With DFT (r2SCAN), we obtain for monoclinic PtCo₃Fe (space group P2₁/m) ((001) in-plane biaxial strain of -1.5%) a N(E) within ~0.2 eV of EF of 0.742 states/eV per atom, a spin polarization near EF of -59.46 % and a maximum atom-resolved spin moment of 2.941 Bohr magnetons.

Calculations on orthorhombic Pd₆Fe₂V (space group Fmmm) with DFT (PBEsol) (remark: doubtful) yield a magnetic moment of 0.60 Bohr magnetons per atom.

With AM05, we obtain for orthorhombic ZnPt₂Fe (space group Pmmm) (↑↑↓ spin order) a N(E) within ~0.4 eV of EF of 0.827 states/eV per atom, a spin polarization near EF of -10.23 %, a maximum atom-resolved spin moment of 2.949 Bohr magnetons and a total energy with respect to the ferromagnetically initialised state of 100.6 meV per Fe atom.

Calculations on Pd5Cu4 (space group I4/mmm) (-1% biaxial strain in the (100) plane) with hybrid DFT (HSE06) yield a N(E) within ~0.2 eV of EF of 0.333 states/eV per atom, a ΔE vs. the undeformed cell of 1.977 meV atom⁻¹ and a mean in-plane stress σ∥ (positive = tensile) of -2.307 GPa.

Calculations on Sr4In6O12S (space group I-43m) with DFT (PBEsol) yield a total (electronic + ionic) dielectric constant of 8.2.

Calculations on CaNiSi2 (space group R-3m) with DFT (PBEsol) yield a softest optical mode frequency at q = 0 (negative if unstable) of 137.7 cm^-1.

Calculations on hexagonal MoW₄TaN₆ (space group P6̄m2) with DFT (r2SCAN) yield a cell length a of 2.878 angstrom, a c-axis length of 17.30 angstrom, a ρ of 14.68 g cm⁻³ and a mean NN distance of 2.182 angstrom.

Calculations on cubic BiMg₆SbN (space group F4̄3m) ((001) in-plane biaxial strain of +3%) with DFT (r2SCAN) yield a cell volume per atom of 20.1 Å3/atom.

Calculations on Ag2InBS4 (space group I-4) with optPBE-vdW yield a cell volume per atom of 20.9 Å3/atom.

Calculations on orthorhombic IrAsTe (space group Pca2₁) with DFT (PBEsol) yield a longitudinal sound velocity vl (polycrystalline) of 5.068 km s⁻¹, a transverse elastic wave velocity in the polycrystal of 2.944 km s⁻¹ and a ΘD (elastic) of 360.8 K.

Calculations on gray As (space group R-3m) (+4.5% uniaxial strain along [11-20]) with r2SCAN+D3(BJ) yield a cell length a of 3.760 angstrom, a c-axis length of 10.42 angstrom, a ρ of 5.694 g cm⁻³, a mean NN distance of 2.494 angstrom, a shortest As–neighbor distance in the first coordination shell of 2.494 angstrom and a maximum first-shell bond length around arsenic of 2.552 angstrom. Experimentally, unstrained As (arsenic type, R-3m) has a = 3.768, c = 10.574 Å. Experimentally, unstrained As (trigonal, R-3m) has a density of 5.7 g/cm³ (298 K).

Calculations on orthorhombic Cr₂B ((001) in-plane biaxial strain of +2.4%) with PBEsol+DMFT yield a largest local d moment surviving at long times in the paramagnet of 0.234 Bohr magnetons, a max. instantaneous d moment of 1.940 Bohr magnetons and a quasiparticle mass renormalisation of 1.270.

Calculations on tetragonal NbHf₂ScO₈ (space group I4̄m2) with DFT (r2SCAN) yield a formation energy from the elements of -3.36 eV/atom.

Calculations on triclinic C₁₀H₅ClO₃ (space group P1̄) with r2SCAN+D3(BJ) (remark: doubtful) yield an orientationally averaged effective hole mass (harmonic average) of 6.500 m0.

Calculations on CaRuPb2O6 (space group R-3) (+1.5% uniaxial strain along [1-100]) with DFT (r2SCAN) yield a magnetic moment of 0.20 Bohr magnetons per atom.

Calculations on Ca2Au2GaSn3 (space group Cm) (at 0.5 GPa) with DFT (r2SCAN) yield a cell volume per atom of 23.4 Å3/atom.

With DFT (r2SCAN), we obtain for tetragonal AgLi₃Sr₄Te₄F₄ (space group I4̄2m) (uniaxially strained by -1% along [110]) (remark: doubtful) an orientationally averaged effective hole mass (harmonic average) of 0.601 m0.

Calculations on orthorhombic LiO₂Cl (space group Cmcm) with DFT (LDA) (remark: doubtful: it relaxed to a cell whose proportions differ from the given one's by over 8%) yield an orientationally averaged effective hole mass (harmonic average) of 7.180 m0, an isotropic shear modulus μ (Hill approximation) of 18.92 GPa, a Young's modulus (Voigt–Reuss–Hill average) of 49.73 GPa, a polycrystalline Poisson's ratio ν (Hill average) of 0.314, a longitudinal sound velocity vl (polycrystalline) of 5.204 km s⁻¹ and a transverse elastic wave velocity in the polycrystal of 2.708 km s⁻¹.

Calculations on orthorhombic Pt₂La₂SiGe₃ (space group Amm2) (uniaxially strained by -3% along [001]) with DFT (r2SCAN) yield a cell length a of 4.429 angstrom, a lattice constant b of 4.477 angstrom, a c-axis length of 16.65 angstrom, a ρ of 9.193 g cm⁻³, a mean NN distance of 2.639 angstrom and a shortest Pt–neighbor distance in the first coordination shell of 2.354 angstrom.

With optPBE-vdW, we obtain for Co3Ga2 (space group P4/mmm) (remark: doubtful) a magnetic moment of 0.43 Bohr magnetons per atom.

With MS2, we obtain for InAlTe2 (space group R-3m) a N(E) within ~0.2 eV of EF of 0.187 states/eV per atom and an average Fermi velocity of 6.993 10⁵ m/s.

Calculations on cubic PtBaSi (space group P2₁3) with WC yield a N(E) within ~0.4 eV of EF of 0.297 states/eV per atom.

Calculations on rhombohedral Zr₃O (space group R3̄c) (uniaxially strained by +0.75% along [112̄0]) with hybrid DFT (HSE06) yield a N(E) within ~0.2 eV of EF of 0.259 states/eV per atom, a ΔE vs. the undeformed cell of 0.503 meV atom⁻¹ and a σ (uniaxial, tension positive) of 1.248 GPa.

Calculations on trigonal In₄B₂P₃As₃ (space group P3m1) with PET-OMAD-S (machine-learned potential) (remark: without LO-TO splitting) yield a highest optical phonon frequency at Γ of 696 cm^-1.